DD-r²SCAN run on zinc blende Si₀.₅Ge₀.₅, silicon vacancy defect paired with interstitial oxygen (Vac_Si–Oᵢ), ordered-alloy cell, N↑ − N↓ equivalent to 0 μB with defect charge 0 and 1 μB with defect charge -1 (remark: the same atoms are lower as another defect; such values missed their lab check) finished: emission width at 0 K (electron capture at charge 0) = 0.10 eV, emission width at 0 K (hole capture at charge -1) = 0.08 eV
HISS run on 2H-aluminium nitride, aluminum-site titanium (Ti_Al), M_tot = 1 μ_B at q = 0, M_tot = 2 μ_B at q = -1 (remark: such values missed their lab check) finished: emission width at 0 K (hole capture at charge -1) = 0.64 eV
DFT-r2SCAN run on anatase titanium(IV) oxide, titanium-site bismuth (Bi_Ti), M_tot = 0 μ_B at q = +1, M_tot = 1 μ_B at q = 0 (remark: one charge is never the lowest (negative U); the host also self-traps holes; such values missed their lab check) finished: emission width at 0 K (hole capture at charge 0) = 0.56 eV
DD-r²SCAN run on monoclinic hafnium(IV) oxide, oxygen-site carbon paired with hafnium-site tin (C_O–Sn_Hf), O site with Hf coordination number 4 and average bond distance 2.20 Å, supercell moment 2 μB for charge 0, 1 μB for charge -1, metastable atomic arrangement for charge 0 (remark: one charge is never the lowest (negative U); such values missed their lab check) finished: emission width at 0 K (electron capture at charge 0) = 0.51 eV
HISS run on carbon (space group Fd3̄m), substitutional aluminum paired with interstitial hydrogen (Al_C–Hᵢ), M_tot = 1 μ_B at q = -1, M_tot = 0 μ_B at q = -2 (remark: the pair isn't bound at some charges; such values missed their lab check) finished: emission width at 0 K (hole capture at charge -2) = 0.28 eV
DFT-r2SCAN run on cubic boron monoarsenide (space group F4̄3m), boron-site vanadium, overall spin moment 2 μB when the defect charge is 0, 3 μB when it is -1, metastable arrangement when it is -1 (remark: one charge would lose its carrier to a band; such values missed their lab check) finished: emission width at 0 K (hole capture at charge -1) = 0.14 eV
DD-r²SCAN run on ordered Hf₀.₅Zr₀.₅O₂ (space group Pc), oxygen-site carbon (C_O), 1Hf+2Zr-coordinated O site (mean 2.11 Å), net spin polarization 1 μB in the +1 charge state and 0 μB in the 0 charge state, +1 state taken in its metastable configuration (remark: one charge is never the lowest (negative U); the host also self-traps holes; such values missed their lab check) finished: emission width at 0 K (hole capture at charge 0) = 0.53 eV
DFT-HSE06 run on 4H-carborundum (space group P6₃mc), carbon on the silicon site paired with carbon-site chlorine (C_Si–Cl_C), at the h site of C and the k site of Si, spin moment 0 μB in charge state +1 and 1 μB in charge state 0 (remark: depends on the cell's size; such values missed their lab check) finished: emission width at 0 K (hole capture at charge 0) = 0.47 eV
DFT-r2SCAN run on alpha-quartz silicon(IV) oxide, oxygen-site carbon paired with interstitial copper (C_O–Cuᵢ), overall spin moment 1 μB when the defect charge is 0, 0 μB when it is -1, metastable arrangement when it is -1 (remark: such values missed their lab check) finished: emission width at 0 K (electron capture at charge 0) = 0.59 eV, emission width at 0 K (hole capture at charge -1) = 0.60 eV
DFT-r2SCAN run on cubic indium monophosphide (space group F4̄3m), indium-site arsenic (As_In), M_tot = 0 μ_B at q = +2, M_tot = 1 μ_B at q = +1 (remark: such values missed their lab check) finished: emission width at 0 K (electron capture at charge +2) = 0.19 eV
HISS run on bixbyite diindium trioxide (space group Ia3̄), indium-site molybdenum paired with an indium vacancy defect (Mo_In–Vac_In), In sites: CN = 6 to O, d_avg = 2.18 Å, and CN = 6 to O, d_avg = 2.19 Å, M = 1 μB (q = +1), 0 μB (q = 0) (remark: one charge is never the lowest (negative U); such values missed their lab check) finished: emission width at 0 K (electron capture at charge +1) = 0.52 eV
HISS run on β-gallium sesquioxide, gallium-site hafnium paired with a gallium vacancy defect (Hf_Ga–Vac_Ga), on Ga bonded to 4 O at 1.84 Å on average and Ga bonded to 4 O at 1.84 Å on average, magnetization 1 μB per cell at charge -1 and 0 μB per cell at charge -2, not the lowest-energy form at charge -2 (remark: it has rearranged away from the named sites; one charge is never the lowest (negative U); such values missed their lab check) finished: emission width at 0 K (electron capture at charge -1) = 0.59 eV